First-principles data

scalar-relativistic ωB97M-V predicts that an isolated system of one neutral chromium atom and one neutral rhodium atom (state: lowest found, energy reference: free atoms) (remark: not checked against measurements) has an interaction energy at a separation of 0.6 Å of 985.4 eV, an interaction energy at a separation of 0.7 Å of 537.5 eV, an interaction energy at a separation of 0.8 Å of 302.7 eV, an interaction energy at a separation of 0.9 Å of 176.9 eV, an interaction energy at a separation of 1 Å of 105.3 eV and an interaction energy at a separation of 1.1 Å of 62.52 eV. scalar-relativistic CCSD(T) predicts that an isolated system of one neutral calcium atom and one neutral zinc atom (state: lowest found, energy reference: free atoms) (remark: not checked against measurements; less sure, as one determinant describes the pair poorly) has an interaction energy at a separation of 0.3 Å of 4368.1 eV, an interaction energy at a separation of 1.3 Å of 27.98 eV, an interaction energy at a separation of 1.4 Å of 19.97 eV, an interaction energy at a separation of 1.5 Å of 14.73 eV and an interaction energy at a separation of 1.6 Å of 11.20 eV. scalar-relativistic LDA gives a single gas-phase pair of neutral Hg atoms (state: lowest found, energy reference: free atoms) (remark: not checked against measurements) an interaction energy at a separation of 0.45 Å of 8288.7 eV, an interaction energy at a separation of 0.5 Å of 5768.5 eV, an interaction energy at a separation of 0.6 Å of 3035.3 eV, an interaction energy at a separation of 0.7 Å of 1717.3 eV, an interaction energy at a separation of 0.8 Å of 1013.9 eV and an interaction energy at a separation of 0.9 Å of 620.5 eV. scalar-relativistic CCSD(T) gives an isolated system of one neutral copper atom and one neutral tantalum atom (state: lowest found, energy reference: free atoms) (remark: not checked against measurements; less sure, as one determinant describes the pair poorly) an interaction energy at a separation of 0.35 Å of 7519.2 eV and an interaction energy at a separation of 0.7 Å of 727.9 eV. scalar-relativistic LDA predicts that an isolated system of one neutral hydrogen atom and one neutral nickel atom (state: lowest found, energy reference: free atoms) (remark: not checked against measurements) has an interaction energy at a separation of 1.2 Å of -2.855 eV. scalar-relativistic r2SCAN gives an isolated pair of neutral Ne and Rb atoms (lowest electronic state found, relative to the separate atoms) (remark: not checked against measurements) an interaction energy at a separation of 0.5 Å of 781.9 eV, an interaction energy at a separation of 0.6 Å of 460.0 eV, an interaction energy at a separation of 0.7 Å of 271.8 eV, an interaction energy at a separation of 0.8 Å of 163.5 eV, an interaction energy at a separation of 0.9 Å of 102.6 eV and an interaction energy at a separation of 1 Å of 67.59 eV. scalar-relativistic PBE0 predicts that an isolated system of one neutral sodium atom and one neutral cesium atom (state: lowest found, energy reference: free atoms) (remark: not checked against measurements) has an interaction energy at a separation of 2 Å of 4.305 eV, an interaction energy at a separation of 2.2 Å of 2.349 eV, an interaction energy at a separation of 2.4 Å of 1.260 eV, an interaction energy at a separation of 2.6 Å of 0.599 eV, an interaction energy at a separation of 2.8 Å of 0.163 eV and an interaction energy at a separation of 3 Å of -0.137 eV. scalar-relativistic PBE0 gives an isolated system of one neutral chlorine atom and one neutral lanthanum atom (state: lowest found, energy reference: free atoms) (remark: not checked against measurements) an interaction energy at a separation of 2 Å of -2.252 eV and an interaction energy at a separation of 2.2 Å of -4.316 eV. scalar-relativistic MP2 gives an isolated system of one neutral oxygen atom and one neutral neon atom (state: lowest found, energy reference: free atoms) (remark: not checked against measurements) an interaction energy at a separation of 1.3 Å of 4.966 eV, an interaction energy at a separation of 1.4 Å of 4.034 eV, an interaction energy at a separation of 1.5 Å of 3.292 eV, an interaction energy at a separation of 1.6 Å of 2.168 eV, an interaction energy at a separation of 1.8 Å of 0.925 eV and an interaction energy at a separation of 2 Å of 0.383 eV. scalar-relativistic Hartree-Fock gives an isolated system of one neutral cobalt atom and one neutral technetium atom (state: lowest found, energy reference: free atoms) (remark: not checked against measurements) an interaction energy at a separation of 2 Å of 3.517 eV. scalar-relativistic LDA predicts that an isolated system of one neutral magnesium atom and one neutral calcium atom (state: lowest found, energy reference: free atoms) (remark: not checked against measurements) has an interaction energy at a separation of 0.125 Å of 11898.4 eV, an interaction energy at a separation of 0.15 Å of 8674.0 eV, an interaction energy at a separation of 0.2 Å of 4997.3 eV, an interaction energy at a separation of 0.25 Å of 3130.8 eV, an interaction energy at a separation of 0.3 Å of 2112.0 eV and an interaction energy at a separation of 0.35 Å of 1516.0 eV. scalar-relativistic CCSD(T) gives an isolated system of one neutral beryllium atom and one neutral calcium atom (state: lowest found, energy reference: free atoms) (remark: not checked against measurements; less sure, as one determinant describes the pair poorly) an interaction energy at a separation of 2.6 Å of 0.525 eV and an interaction energy at a separation of 2.8 Å of 0.235 eV. scalar-relativistic r2SCAN gives an isolated system of one neutral calcium atom and one neutral palladium atom (state: lowest found, energy reference: free atoms) (remark: not checked against measurements) an interaction energy at a separation of 0.25 Å of 9571.4 eV, an interaction energy at a separation of 0.3 Å of 6387.1 eV, an interaction energy at a separation of 0.35 Å of 4310.6 eV, an interaction energy at a separation of 0.4 Å of 3008.1 eV, an interaction energy at a separation of 0.45 Å of 2169.7 eV and an interaction energy at a separation of 0.5 Å of 1604.7 eV. scalar-relativistic r2SCAN gives an isolated system of one neutral argon atom and one neutral rhenium atom (state: lowest found, energy reference: free atoms) (remark: not checked against measurements; lacks spin-orbit coupling, which matters here) an interaction energy at a separation of 1 Å of 141.6 eV, an interaction energy at a separation of 1.1 Å of 91.65 eV, an interaction energy at a separation of 1.2 Å of 60.46 eV, an interaction energy at a separation of 1.3 Å of 40.20 eV, an interaction energy at a separation of 1.4 Å of 26.90 eV and an interaction energy at a separation of 1.5 Å of 18.12 eV. scalar-relativistic r2SCAN gives an isolated system of one neutral lithium atom and one neutral potassium atom (state: lowest found, energy reference: free atoms) (remark: not checked against measurements) an interaction energy at a separation of 0.6 Å of 117.2 eV, an interaction energy at a separation of 0.7 Å of 79.30 eV, an interaction energy at a separation of 0.8 Å of 55.19 eV, an interaction energy at a separation of 0.9 Å of 38.46 eV, an interaction energy at a separation of 1 Å of 26.57 eV and an interaction energy at a separation of 1.1 Å of 18.28 eV. scalar-relativistic MP2 predicts that an isolated system of one neutral helium atom and one neutral zinc atom (state: lowest found, energy reference: free atoms) (remark: not checked against measurements) has an interaction energy at a separation of 0.05 Å of 11769.2 eV, an interaction energy at a separation of 0.07 Å of 7389.8 eV, an interaction energy at a separation of 0.1 Å of 4340.8 eV, an interaction energy at a separation of 0.125 Å of 3039.9 eV, an interaction energy at a separation of 0.15 Å of 2227.6 eV and an interaction energy at a separation of 0.2 Å of 1288.1 eV.